Simulation summary

KLaHf2O6 [Amm2] by SCAN => hole conductivity effective mass (directional harmonic mean) 1.374 m0
PtCo3SiS2 [R-3m, No. 166] by DFT (PBEsol) => net spin moment 0.4 Bohr magnetons per atom
LaPb2NbO6 [Amm2], -1.5% biaxial strain in the (001) plane by HSE06@PBE => computed direct band gap 4.237 eV
Cs2Sn4Cl5Br5 [Cm, No. 8] by DFT (PBE) => conduction-band effective mass 0.64 m0